Calculated properties

crystal; space group; system; method; net spin moment of the cell [μB]; largest spin moment on one atom [μB]
BrClO2Sc2; -; substitutional Se on the Br site in a sheet, 1 in every 4 substituted; MS-PBEl; 1; 0.517
sodium barium iridium hydride NaBaIrH6; F-43m; neutral Ba vacancy, 72 atoms per supercell; SCAN+rVV10; 2; 0.309